{"formula": "Ru(0001) with 4.0 Cl per nm² on its terrace", "case": "etch step *RuO2 + *Cl → RuO2Cl(g) (the Ru is an adatom, and takes Cl from the terrace), 1.01 nm² cell", "xc": "RPBE//r2SCAN+rVV10", "remark": "not checked against measurements", "surface reaction energy before product desorption [eV]": 0.26, "ΔEr to the lowest-energy adsorbed product found [eV]": 0.19}
{"formula": "bare TiSi2(001) in the C54 phase", "case": "reaction HfCp2Me2 → C12H15Hf* + H* (by C-H scission; HfCp2Me2 = bis(cyclopentadienyl)dimethylhafnium), A = 1.57 nm² per cell", "xc": "optB88-vdW//r2SCAN+rVV10", "remark": "not checked against measurements; its electronic state is in doubt; other bonds change too; the slab has a lower form", "ΔEr for forming the adsorbed products from the non-interacting reactants [eV]": -0.87}
{"formula": "amorphous WO3, OH coverage 4.1 nm⁻² (native WOx model)", "case": "reaction OH* + EtOH → OEt* + H2O (EtOH = ethanol), A = 1.46 nm² per cell", "xc": "HSE06-D3(BJ)//r2SCAN+rVV10", "remark": "not checked against measurements; one patch of a glass that a learned potential made; the gaseous product is hardly bound there", "ΔEr for forming the adsorbed products from the non-interacting reactants [eV]": 0.18}
{"formula": "bond scission of adsorbed CHCHCHCHC that gives CHCCHCHC* and H* on tungsten (110)", "xc": "optB88-vdW//rev-vdW-DF2", "remark": "not checked against measurements", "ΔEr (each adsorbed species calculated separately) [eV]": -0.77}
{"formula": "clean Pt(111)", "case": "reaction Hf(OtBu)4 → C16H35HfO4* + H* (by C-H scission; Hf(OtBu)4 = tetrakis(tert-butoxo)hafnium), A = 1.67 nm² per cell", "xc": "optB88-vdW//r2SCAN+rVV10", "remark": "not checked against measurements; its electronic state is in doubt", "ΔEr for forming the adsorbed products from the non-interacting reactants [eV]": -2.23}
{"formula": "O–H bond scission in adsorbed OH on Ir(111) with an O precoverage of 5.8 × 10^14 cm⁻²", "case": "in-plane cell area 1.03 nm²", "xc": "rev-vdW-DF2", "remark": "not checked against measurements", "ΔEr (each adsorbed species calculated separately) [eV]": 0.18}
{"formula": "hydroxylated monoclinic ZrO2(-111), with 4.5 bridging OH per nm²", "case": "reaction O-H* + Si(nPr)(OMe)3 → O-Si(nPr)(OMe)2* + MeOH (Si(nPr)(OMe)3 = trimethoxy(propyl)silane), 1.33 nm² cell", "xc": "rev-vdW-DF2//r2SCAN+rVV10", "remark": "not checked against measurements", "ΔEr for forming the adsorbed products from the non-interacting reactants [eV]": -1.73, "net reaction energy with reactants and products at infinite separation [eV]": -0.90, "energy required to desorb the gaseous product [eV]": 0.83}
{"formula": "TiSi(210) surface reaction TiI3* → TiI2* + I* (Si-terminated slab, cell edges b < c < a)", "xc": "rev-vdW-DF2", "remark": "this method puts whole depositions too far uphill", "ΔEr (each adsorbed species calculated separately) [eV]": 0.55}
{"formula": "dissociation of adsorbed NO into adsorbed N and adsorbed O on Si-terminated RhSi(011) with the MnP structure (b < a < c setting)", "xc": "optB88-vdW//rev-vdW-DF2", "remark": "not checked against measurements", "ΔEr (each adsorbed species calculated separately) [eV]": -1.19}
{"formula": "Ta(CH3CH(CH2)CH3)Cl4(ad) → Ta(CH3C(CH2)CH3)Cl4(ad) + H(ad) (Al3Ta(110) slab, Al termination)", "xc": "r2SCAN+rVV10//rev-vdW-DF2", "remark": "this method puts whole depositions too far uphill", "ΔEr (each adsorbed species calculated separately) [eV]": 0.78}
{"formula": "reaction Al(CH3)* → Al* + CH3* on Al-terminated RuAl(100)", "xc": "RPBE//rev-vdW-DF2", "remark": "this method puts whole depositions too far uphill", "ΔEr (each adsorbed species calculated separately) [eV]": -0.32}
{"formula": "CHNH(ads) → CH(ads) + NH(ads) on mixed-terminated (Al/Sc) Al3Sc(111)", "xc": "optB88-vdW//rev-vdW-DF2", "remark": "not checked against measurements", "ΔEr (each adsorbed species calculated separately) [eV]": -0.89}
{"formula": "bond scission of adsorbed MoHOF3 that gives MoOF3* and H* on molybdenum (110)", "xc": "rev-vdW-DF2", "remark": "this method puts whole depositions too far uphill", "ΔEr (each adsorbed species calculated separately) [eV]": -0.67}
{"formula": "surface decomposition of SiH2Cl* to SiHCl* + H* on the Si termination of CoSi2(111)", "xc": "rev-vdW-DF2", "remark": "not checked against measurements", "ΔEr (each adsorbed species calculated separately) [eV]": -0.31}
{"formula": "a-HfO2 surface, no adsorbates", "case": "ligand transfer O* + NbF5 → O-NbF4* + F*, which hands F to a top Hf atom (originally bonded to 5 O), surface area of 1.19 nm² per cell", "xc": "rev-vdW-DF2//r2SCAN+rVV10", "remark": "not checked against measurements; one patch of a glass that a learned potential made", "ΔE_rxn (separated reactants → product) [eV]": -2.89}
{"formula": "a-SiO2 (F coverage: 4.1 nm⁻²)", "case": "reaction F* + aniline → NHPh* + HF, A = 1.45 nm² per cell", "xc": "HSE06-D3(BJ)//r2SCAN+rVV10", "remark": "not checked against measurements; one patch of a glass that a learned potential made; the slab has a lower form", "ΔEr for forming the adsorbed products from the non-interacting reactants [eV]": 0.30, "net reaction energy with reactants and products at infinite separation [eV]": 0.61, "E(separated products) − E(separated reactants), with the surface annealed [eV]": 0.43, "energy required to desorb the gaseous product [eV]": 0.31}
{"formula": "fluorosilicate glass (SiOF) with 7% F (modelled as Si36F8O68)", "case": "reaction Si-F + H2O → Si-OH + HF of one molecule with one Si-F bond, lowest found in a search over such bonds", "xc": "r2SCAN+rVV10", "remark": "this method missed its lab check on reaction energies; the glass is a bond-switching model", "net reaction energy (zero at infinitely separated molecule and glass, byproduct evolved as free gas, exothermic negative) [eV]": 0.25}
{"formula": "elementary step CHOH* + * → HCO* + H* on θ-CuAl2(001) with Al termination", "xc": "RPBE//rev-vdW-DF2", "remark": "not checked against measurements", "ΔEr (each adsorbed species calculated separately) [eV]": -0.45}
{"formula": "Cu2O(100) surface bearing 5.6 bridging OH groups per nm², representing the native oxide of copper", "case": "reaction O-H* + HfCl4 → O-HfCl3* + HCl at a full inhibitor layer of butylphosphonic acid (bound by BuPO3H2 + OH* → PC4H10O3* + H2O; 5.6 per nm²), less one molecule per cell,, A = 1.43 nm² per cell", "xc": "optB88-vdW//r2SCAN+rVV10", "remark": "not checked against measurements; the reference layer relaxed to a lower form", "net reaction energy with reactants and products at infinite separation [eV]": 0.18}
{"formula": "clean Cu(111)", "case": "reaction Hf(NMe2)4 → Hf(NMe2)3* + NMe2* (Hf(NMe2)4 = tetrakis(dimethylamido)hafnium) at a full inhibitor layer of thiophene (bound by thiophene → C4H3S* + ½ H2; 4.7 per nm²), less one molecule per cell,, A = 1.48 nm² per cell", "xc": "optB88-vdW//r2SCAN+rVV10", "remark": "not checked against measurements; a surface atom is drawn up, over an unknown barrier; the inhibitors move aside, over an unknown barrier", "ΔEr for forming the adsorbed products from the non-interacting reactants [eV]": 0.72}
{"formula": "decomposition IrCl(CO)3* → Ir(CO)3* + Cl* over Si-terminated IrSi(011), indexed with b < a < c", "xc": "optB88-vdW//rev-vdW-DF2", "remark": "this method puts whole depositions too far uphill", "ΔEr (each adsorbed species calculated separately) [eV]": -0.70}
{"formula": "amorphous Si3N4 with 4.3 NH2 and 4.3 NH per nm²", "case": "reaction N-H* + MoO2Cl2 → N-MoO2Cl* + HCl at a full inhibitor layer of trichloro(propyl)silane (bound by Si(nPr)Cl3 + H* → SiC3H7Cl2* + HCl; 2.6 per nm²), 1.16 nm² cell", "xc": "r2SCAN+rVV10", "remark": "not checked against measurements; its edge-sharing tetrahedra may be unusually reactive; one patch of a glass that a learned potential made; the slab has a lower form", "net reaction energy with reactants and products at infinite separation [eV]": 0.57}
{"formula": "splitting of adsorbed TiF into titanium and fluorine adatoms on the aluminum-terminated (110) face of gamma-phase TiAl", "xc": "r2SCAN+rVV10//rev-vdW-DF2", "remark": "this method puts whole depositions too far uphill; the energy of spin polarization is rev-vdW-DF2's; the slab's lower magnetic state isn't used", "ΔEr (each adsorbed species calculated separately) [eV]": 0.87}
{"formula": "amorphous SiBCN with 8% H (modelled as Si28B24N54C8H10)", "case": "reaction B-N + HF → B-F + H-N of one molecule with one B-N bond, at one 1.45 Å bond picked for a low transition state and for a low product, with the attacked B bonded to 3 N, and the leaving N to 1 H and 2 B at angles of 104° and 118° to the bond", "xc": "rev-vdW-DF2 on r2SCAN+rVV10 geometries", "remark": "the same calculation in r2SCAN+rVV10 missed its lab check on reaction energies; the glass is a bond-switching model; this glass's gap and easiest reactions may be those of defects; the attacked bond doesn't fully break", "ΔrE relative to the infinitely separated molecule and glass, negative if exoergic [eV]": -2.54}
{"formula": "the reaction iPr-dad* → CH3CH(CH3)NCHCH* + CH3CH(CH3)N* on Si-terminated NiSi2(111)", "case": "iPr-dad: 1,4-diisopropyl-1,4-diazabutadiene", "xc": "optB88-vdW//rev-vdW-DF2", "remark": "not checked against measurements", "ΔEr (each adsorbed species calculated separately) [eV]": 0.35}
{"formula": "splitting of adsorbed SiF3I into adsorbed SiF3 and one iodine adatom on the silicon-terminated (10-11) plane of hexagonal MoSi2", "xc": "RPBE//rev-vdW-DF2", "remark": "not checked against measurements; the surface itself rearranges", "ΔEr (each adsorbed species calculated separately) [eV]": -0.64}
{"formula": "NH* + * → H* + N* on Si-terminated tetragonal WSi2(112), with * a surface site", "xc": "RPBE//rev-vdW-DF2", "remark": "not checked against measurements", "ΔEr (each adsorbed species calculated separately) [eV]": -0.17}
{"formula": "CH3OH* + Cl* → CH3O* + HCl* on Rh(111)", "xc": "rev-vdW-DF2", "remark": "not checked against measurements", "ΔEr (each adsorbed species calculated separately) [eV]": 1.32}
{"formula": "5-coordinated surface site of GaF3 (01-12)", "case": "ligand transfer F* + HCl → Cl* + HF, which hands Cl to a top Ga atom (originally bonded to 5 F), surface area of 2.01 nm² per cell", "xc": "RPBE//r2SCAN+rVV10", "remark": "not checked against measurements; the ligand ends on another atom", "reaction energy ΔE = E(separated products) − E(separated reactants) [eV]": -0.12}
{"formula": "AlN(10-10) terminated by Al–NH2 and N–H groups (one per surface Al and N, respectively)", "case": "reaction N-AlMe2* + NH2 → N-AlMe(CH2)* + NH3 (hydrogen abstraction by a radical; following N-H* + AlMe3 → N-AlMe2* + CH4; the grafted Al is bonded to one N and one NH2 of the surface), in-plane supercell area of 0.93 nm²", "xc": "RPBE//r2SCAN+rVV10", "remark": "not checked against measurements", "reaction energy after byproduct desorption, relative to the separated reactants [eV]": -0.53, "pre-desorption reaction energy E_rxn (vs. separated reactants) [eV]": -0.50, "volatile by-product desorption energy [eV]": -0.03}
{"formula": "the reaction cyclo[CH(SiH)CHCHCHCH]* → cyclo[CH(Si)CHCHCHCH]* + H* on Si-terminated Mo3Si(110)", "xc": "r2SCAN+rVV10//rev-vdW-DF2", "remark": "not checked against measurements", "ΔEr (each adsorbed species calculated separately) [eV]": 0.22}
{"formula": "the reaction Mo(HCl)(NH2)Cl2* → Mo(NH2)Cl2* + HCl* on Mo/N-terminated β-Mo2N(001)", "xc": "rev-vdW-DF2", "remark": "this method puts whole depositions too far uphill", "ΔEr (each adsorbed species calculated separately) [eV]": 0.08}